Computed values

[r2SCAN meta-GGA] Nb3C (P6_322): density = 7.81 g/cm³, cohesive energy = 7.05 eV/atom, states at Fermi level = 0.595 per eV per atom
[r2SCAN+U] MnFeIn2O6 (Ibca) (remark: the magnetic order is undecided): net magnetic moment = 0.0 μB per atom